* non-crystalline Al₂O₃ with 7.2 surface OH groups per square nanometer, reaction [C5H7O2]* + Ru(tmm)(CO)3 → [C5H7O2]Ru(tmm)(CO)2* + CO (Ru(tmm)(CO)3 = tricarbonyl(trimethylenemethane)ruthenium) at a full inhibitor layer of acetylacetone (enol) (bound by Hacac + OH* → C5H7O2* + H2O; 3.6 per nm²), less one molecule per cell,, in-plane cell area 1.11 nm²: rev-vdW-DF2//r2SCAN+rVV10 (remark: not checked against measurements; an unconfirmed saddle; one patch of a glass that a learned potential made; the slab has a lower form) apparent barrier (transition state vs. separated reactants) 1.51 eV, activation energy from the adsorbed state 1.88 eV
* clean (110) surface of molybdenum, reaction MoO2(acac)2 → MoO(acac)2* + O* (MoO2(acac)2 = bis(acetylacetonato)dioxomolybdenum) at a full inhibitor layer of acetylacetone (enol) (bound by Hacac → C5H7O2* + ½ H2; 3.3 per nm²), in-plane cell area 1.54 nm²: r2SCAN+rVV10 (remark: not checked against measurements; from a constrained structure, not a true saddle; the inhibitors move aside, over an unknown barrier; the top may be a constrained point on the way into the layer) apparent barrier (transition state vs. separated reactants) 0.25 eV, ΔE_TS, inhibited minus uninhibited surface, each at its best site 6.60 eV
* hydrogenated amorphous SiCN with 39 atomic percent hydrogen (simulated as Si₃₆N₂₂C₂₈H₅₄), reaction Si-CH3 + CH3OH → Si-OCH3 + CH4 of one molecule with one Si-CH3 bond, scissile bond of 1.86 Å chosen to give a low-energy transition structure, attacked Si center bearing 2 N and 2 C, departing C bearing 3 H and 1 Si, angled 110°, 111° and 112° from that bond: PBE0-D3(BJ) on r2SCAN+rVV10 geometries (remark: barely checked against measurements; the glass is a bond-switching model; probably about 0.2 eV too low, to judge by coupled cluster on molecules) reaction barrier measured from the free molecule and the empty glass 1.31 eV, barrier to reaction from the molecule's energetically most favourable state beside the bond 1.76 eV
* H-terminated Ru(0001) with one H atom in every fcc hollow, reaction MoCl5 → MoCl4* + Cl*, in-plane cell area 1.01 nm²: optB88-vdW//r2SCAN+rVV10 (remark: r2SCAN+rVV10 missed its lab check on barriers) apparent barrier (transition state vs. separated reactants) -0.38 eV
* bare TiN(100), reaction Ru(chd)(CO)3 → C9H7O3Ru* + H* (by C-H scission, on the surface's metal atoms; Ru(chd)(CO)3 = tricarbonyl(1,3-cyclohexadiene)ruthenium) at a full inhibitor layer of butylphosphonic acid (bound by BuPO3H2 → PC4H10O3* + ½ H2; 5.6 per nm²), less one molecule per cell,, 1.78 nm² cell: optB88-vdW//r2SCAN+rVV10 (remark: not checked against measurements; from a constrained structure, not a true saddle) apparent barrier (transition state vs. separated reactants) 3.04 eV, activation energy from the adsorbed state 3.81 eV, ΔE_TS, inhibited minus uninhibited surface, each at its best site 3.21 eV
* bare Cu(111), reaction Ru(tmm)(CO)3 → Ru(tmm)(CO)2* + CO* (Ru(tmm)(CO)3 = tricarbonyl(trimethylenemethane)ruthenium) at a full inhibitor layer of benzenethiol (bound by PhSH → C6H5S* + ½ H2; 5.4 per nm²), less one molecule per cell,, 1.48 nm² cell: rev-vdW-DF2//r2SCAN+rVV10 (remark: not checked against measurements; a higher saddle may lie on the way; a lower path may exist; the inhibitors move aside, over an unknown barrier) apparent barrier (transition state vs. separated reactants) 3.67 eV, activation energy from the adsorbed state 4.03 eV, ΔE_TS, inhibited minus uninhibited surface, each at its best site 3.73 eV
* organosilicate glass (SiCOH) with one methyl group to three Si (modelled as Si30C10O55H30), reaction Si-CH3 + HCl → Si-Cl + CH4 of one molecule with one Si-CH3 bond, at one 1.84 Å bond picked as typical, with the attacked Si bonded to 3 O and 1 C, and the leaving C to 3 H and 1 Si at angles of 107°, 113° and 114° to the bond: PBE0-D3(BJ) on r2SCAN+rVV10 geometries (remark: barely checked against measurements; the glass is a bond-switching model; probably about 0.2 eV too low, to judge by coupled cluster on molecules) reaction barrier measured from the free molecule and the empty glass 1.76 eV, barrier to reaction from the molecule's energetically most favourable state beside the bond 2.17 eV
* amorphous TiO2 with 4.1 OH per nm², reaction [C5H5N]H* + Hf(NMe2)4 → [C5H5N]Hf(NMe2)3* + HNMe2 (Hf(NMe2)4 = tetrakis(dimethylamido)hafnium) at a full inhibitor layer of pyridine (bound by pyridine + H* → C5H6N*; 1.4 per nm²), 1.46 nm² cell: HSE06-D3(BJ)//r2SCAN+rVV10 (remark: not checked against measurements; a lower path may exist; one patch of a glass that a learned potential made; the reference layer relaxed to a lower form; the top may be a constrained point on the way into the layer) apparent barrier (transition state vs. separated reactants) -0.61 eV
* a-Si₃N₄ surface bearing 4.3 NH₂ groups and 4.3 NH groups per nm², reaction N-H* + Hf(MeCp)2Me(OMe) → N-Hf(MeCp)2(OMe)* + CH4 (Hf(MeCp)2Me(OMe) = methoxo(methyl)bis(methylcyclopentadienyl)hafnium) at a full inhibitor layer of acetylacetone (enol) (bound by Hacac + NH2* → C5H7O2* + NH3; 3.4 per nm²), less one molecule per cell,, in-plane cell area 1.16 nm²: ωB97M-V//r2SCAN+rVV10 (remark: not checked against measurements; an unconfirmed saddle; its edge-sharing tetrahedra may be unusually reactive; one patch of a glass that a learned potential made; the slab has a lower form) apparent barrier (transition state vs. separated reactants) 1.40 eV, activation energy from the adsorbed state 2.49 eV, ΔE_TS, inhibited minus uninhibited surface, each at its best site 1.43 eV
* porous low-k organosilicate glass (SiCOH) with two methyl groups per three Si atoms (simulated as Si₂₇C₁₈O₄₅H₅₄), reaction Si-O + HBr → Si-Br + H-O of one molecule with one Si-O bond, for one 1.64 Å Si–O bond selected for low transition-state energy, attacked Si coordinated by 3 O and 1 C, leaving O by 2 Si, Si–O–Si angle 128°: r2SCAN on r2SCAN+rVV10 geometries (remark: barely checked against measurements; the glass is a bond-switching model; probably about 0.2 eV too low, to judge by coupled cluster on molecules) reaction barrier measured from the free molecule and the empty glass 0.96 eV, barrier to reaction from the molecule's energetically most favourable state beside the bond 1.13 eV
* amorphous SiO2 with 4.1 OH per nm², reaction O-H* + HfI4 → O-HfI3* + HI at a full inhibitor layer of (dimethylamino)trimethylsilane (bound by SiMe3(NMe2) + H* → SiC3H9* + C2H7N; 2.8 per nm²), less one molecule per cell,, 1.45 nm² cell: ωB97M-V//r2SCAN+rVV10 (remark: not checked against measurements; one patch of a glass that a learned potential made; the slab has a lower form) apparent barrier (transition state vs. separated reactants) -0.18 eV, activation energy from the adsorbed state 0.79 eV, ΔE_TS, inhibited minus uninhibited surface, each at its best site 0.65 eV, energy of the adsorbed products relative to the separated reactants -0.67 eV, ΔE, separated reactants → separated products -0.25 eV
* H-terminated 4H-SiC(0001̄), reaction SiH2(g) + H* → SiH3* (insertion in a surface bond) at a surface C atom, in-plane supercell area 0.98 nm²: rev-vdW-DF2//r2SCAN+rVV10 (remark: not checked against measurements; a structure isn't fully relaxed) apparent activation energy (TS relative to the separated reactants) 0.02 eV